Computed values

bare Ti(0001), C atom (in CH3O; bonded to 3 H and O) of reacted MeOH (split into CH3O (on Ti) and H (on Ti)), coverage 0.84 per nm²
functional: r2SCAN+rVV10
remark: other products may be lower
bond length d(C-H): 1.09 angstrom
bond length d(C-O): 1.44 angstrom
height h above the top non-H atom of the adsorbate-free slab: 2.8 angstrom

amorphous gallium-zinc oxide (2:1 Ga:Zn), 12 O atoms (those within 4 Å of the defect) at an O vacancy holding one H (charge -1; as H on metal; the missing O was bonded to 3 Ga; nearest metals Ga at 1.5 Å, Ga at 2.0 Å, Zn at 2.7 Å, Ga at 2.8 Å and Zn at 3.4 Å)
functional: DFT-r2SCAN
remark: not checked against measurements; a learned potential made the glass; metals trap two of the electrons; without the cell's charged background, about 0.2 eV higher per unit of positive charge
mean O 1s ΔBE (initial state, same atoms, defective minus defect-free): -0.14 eV

alpha-GaN, Zn_Ga-Be_Ga complex, overall spin moment 0 μB when the defect charge is 0, 1 μB when it is -1
functional: DFT-r2SCAN
remark: one charge is never the lowest (negative U); one charge would lose its carrier to a band; this method missed its lab check
trap level Et − Ev (0/-): -0.46 eV
trap depth Ec − Et (0/-): 2.83 eV

bare Al(111) surface, O atom (bonded to Ru) of intact adsorbed RuO4, surface coverage 0.91 nm⁻²
functional: r2SCAN ΔSCF on r2SCAN+rVV10 geometries
remark: not checked against measurements; at best metastable, as a reacted form is lower; a charge-transfer final state, so the main line may lie higher
O 1s binding energy shift relative to O bonded to Ru in gas-phase RuO4 (work function of the adsorbate-free surface added): -5.64 eV
O 1s BE shift due to final-state effects, referenced to O bound to Ru in RuO4 vapor (WF of the adsorbate-free surface added to the BE): -3.34 eV